Computed values

- Sc2CdO4 [R3m]: DFT-PBEsol computed Eg 2.2 eV
- Y3GaC [Pm-3m]: HSE03 computed Eg 0.0 eV